At the DFT-PBEsol level, the Ca3Si5/Si interface with 1/3 ML P in plane 2 and a doping concentration of 2.5 × 10²⁰ cm⁻³ shows a work of separation of 2.52 J m-2.